Calculated properties

PBEsol run on marrite (AgPbAsS₃), (001) face, 7.2-Å-thick slab finished: EA = 3.9 eV